First-principles data

[B3LYP-D4/C-PCM with no outer waters] C6H8N3O2(1−) (solvent: water), singlet, protonated at ring N; ligand, in any protonation state: L-histidinate: N–H bond length of the H with the most positive partial charge = 1.027 Å, E_ZPE = 387.1 kJ mol⁻¹